Calculated properties

## gas-phase dissociation SiEt(NMe2)⁺ → SiEt + NMe2⁺ (rearranged)
ωB97M-V//ωB97X-D3(BJ) results
remark: not checked against measurements
0 K dissociation energy: 2.30 eV

## gas-phase dissociation Hf(NHMe)(NMe2)3⁺ → Hf(NMe2)3⁺ + NHMe
ωB97M-V//ωB97X-D3(BJ) results
remark: not checked against measurements
0 K dissociation energy: 2.63 eV

## gas-phase dissociation SbMe2Ph⁺ → SbMe2 + Ph⁺
ωB97M-V//ωB97X-D3(BJ) results
remark: not checked against measurements
0 K dissociation energy: 3.36 eV

## gas-phase dissociation NbCl5(OMe2)⁺ → NbCl4(OMe2) + Cl⁺
ωB97M-V//ωB97X-D3(BJ) results
remark: not checked against measurements
0 K dissociation energy: 6.13 eV

## gas-phase dissociation Pt(OH)(Me-amd)⁺ → Pt(Me-amd) + OH⁺, Me-amd: N,N'-dimethylacetamidinato
ωB97M-V//ωB97X-D3(BJ) results
remark: not checked against measurements
0 K dissociation energy: 9.64 eV

## gas-phase dissociation PdCp2⁻ (rearranged) → PdCp + Cp⁻
ωB97M-V//ωB97X-D3(BJ) results
remark: not checked against measurements; a structure keeps a stray imaginary mode
0 K dissociation energy: 1.95 eV

## gas-phase dissociation Zr(NH2)(NMe2)2⁺ → Zr(NH2)(NMe2) + NMe2⁺ (rearranged)
ωB97M-V//ωB97X-D3(BJ) results
remark: not checked against measurements; a ground state's spin is unsure; spin-contaminated
0 K dissociation energy: 4.35 eV

## gas-phase dissociation Co(acac)(CO)⁺ → Co(acac) + CO⁺, acac: acetylacetonato
ωB97M-V//ωB97X-D3(BJ) results
remark: not checked against measurements
0 K dissociation energy: 8.88 eV

## gas-phase dissociation AsMe2(OtBu)⁻ → AsMe(OtBu)⁻ + CH3
ωB97M-V//ωB97X-D3(BJ) results
remark: not checked against measurements; the ion is at best metastable
0 K dissociation energy: 1.31 eV

## gas-phase dissociation W(CO)4(NMe3)⁺ (rearranged) → W(CO)3(NMe3)⁺ + CO
ωB97M-V//ωB97X-D3(BJ) results
remark: not checked against measurements; far from the other functionals
0 K dissociation energy: 1.46 eV

## gas-phase dissociation Ag(MeCp)⁺ → Ag⁺ + MeCp
ωB97M-V//ωB97X-D3(BJ) results
remark: not checked against measurements; unsure, as CCSD(T) disagrees
0 K dissociation energy: 1.91 eV

## gas-phase dissociation HfCl2(NMe2)⁺ → HfCl2 + NMe2⁺ (rearranged)
ωB97M-V//ωB97X-D3(BJ) results
remark: not checked against measurements
0 K dissociation energy: 2.89 eV

## gas-phase dissociation Rh(iPr-amd)(C2H4)⁺ → Rh(C2H4) + iPr-amd⁺ (rearranged), iPr-amd: N,N'-diisopropylacetamidinato
ωB97M-V//ωB97X-D3(BJ) results
remark: not checked against measurements
0 K dissociation energy: 2.28 eV

## gas-phase dissociation BMe2(Me-amd)⁻ → BMe2⁻ + Me-amd, Me-amd: N,N'-dimethylacetamidinato
ωB97M-V//ωB97X-D3(BJ) results
remark: not checked against measurements; the ion is at best metastable; a dipole-bound anion wouldn't show in this basis
0 K dissociation energy: 4.38 eV

## gas-phase dissociation Ni(Me-amd)2⁺ → Ni(Me-amd)⁺ + Me-amd, Me-amd: N,N'-dimethylacetamidinato
ωB97M-V//ωB97X-D3(BJ) results
remark: not checked against measurements
0 K dissociation energy: 3.49 eV

## the gas-phase dissociation Mg(EtCp)(NH2)⁺ → Mg(EtCp) + NH2⁺
ωB97M-V//ωB97X-D3(BJ) results
remark: not checked against measurements
0 K dissociation energy: 6.77 eV

## gas-phase dissociation Te(NMe2)⁺ → Te + NMe2⁺ (rearranged)
ωB97M-V//ωB97X-D3(BJ) results
remark: not checked against measurements; spin-contaminated
0 K dissociation energy: 0.07 eV

## gas-phase dissociation PdCp2⁺ → PdCp + Cp⁺
ωB97M-V//ωB97X-D3(BJ) results
remark: not checked against measurements; a structure keeps a stray imaginary mode
0 K dissociation energy: 4.61 eV

## gas-phase dissociation Zr(SiH3)(NMe2)3⁺ → Zr(NMe2)3⁺ + SiH3
ωB97M-V//ωB97X-D3(BJ) results
remark: not checked against measurements
0 K dissociation energy: 0.80 eV

## gas-phase dissociation BMe2(CH2Ph)⁻ (rearranged) → BMe(CH2Ph) + CH3⁻
ωB97M-V//ωB97X-D3(BJ) results
remark: not checked against measurements; the ion is at best metastable
0 K dissociation energy: 4.01 eV

## gas-phase dissociation Pt(MeCp)Me2(NH2)⁺ → Pt(MeCp)Me2⁺ + NH2
ωB97M-V//ωB97X-D3(BJ) results
remark: not checked against measurements
0 K dissociation energy: 1.96 eV

## gas-phase dissociation Te(NHMe)(NEtMe)⁻ → Te(NHMe) + NEtMe⁻
ωB97M-V//ωB97X-D3(BJ) results
remark: not checked against measurements
0 K dissociation energy: 1.49 eV

## MoF5(NiPr2)⁺ → MoF5⁺ + NiPr2 (gas phase)
ωB97M-V//ωB97X-D3(BJ) results
remark: not checked against measurements; the ion is at best metastable
0 K dissociation energy: 2.98 eV

## gas-phase dissociation Hf(EtCp)(NMe2)3⁺ → Hf(EtCp)(NMe2)2 + NMe2⁺ (rearranged)
ωB97M-V//ωB97X-D3(BJ) results
remark: not checked against measurements
0 K dissociation energy: 2.98 eV

## gas-phase dissociation ScEt2(NH2)⁺ → ScEt(NH2) + C2H5⁺
ωB97M-V//ωB97X-D3(BJ) results
remark: not checked against measurements
0 K dissociation energy: 3.60 eV

## gas-phase dissociation RuH(hfac)(CO)2⁺ → RuH(CO)2 + hfac⁺ (rearranged), hfac: hexafluoroacetylacetonato
ωB97M-V//ωB97X-D3(BJ) results
remark: not checked against measurements
0 K dissociation energy: 5.73 eV

## gas-phase dissociation Hf(NMe2)3(NSi2H6)⁺ (rearranged) → Hf(NMe2)3 + NSi2H6⁺ (rearranged)
ωB97M-V//ωB97X-D3(BJ) results
remark: not checked against measurements
0 K dissociation energy: 3.77 eV

## gas-phase dissociation MgCp(tBu)⁺ → MgCp + tBu⁺
ωB97M-V//ωB97X-D3(BJ) results
remark: not checked against measurements
0 K dissociation energy: 1.81 eV

## the gas-phase dissociation Ru(NMe2)3⁺ → Ru(NMe2)2 + NMe2⁺ (rearranged)
ωB97M-V//ωB97X-D3(BJ) results
remark: not checked against measurements
0 K dissociation energy: 2.25 eV

## unimolecular dissociation pathway Cr(OAc)3⁻ → OAc⁻ + Cr(OAc)2 in vacuum
ωB97M-V//ωB97X-D3(BJ) results
remark: not checked against measurements
0 K dissociation energy: 1.83 eV

## gas-phase dissociation MgCp2(OH2)⁺ → MgCp2⁺ + H2O
ωB97M-V//ωB97X-D3(BJ) results
remark: not checked against measurements
0 K dissociation energy: 0.97 eV

## gas-phase dissociation Co(CO)(NO)(py)⁻ → Co(NO)(py)⁻ (rearranged) + CO, py: pyridine
ωB97M-V//ωB97X-D3(BJ) results
remark: not checked against measurements; spin-contaminated
0 K dissociation energy: 1.35 eV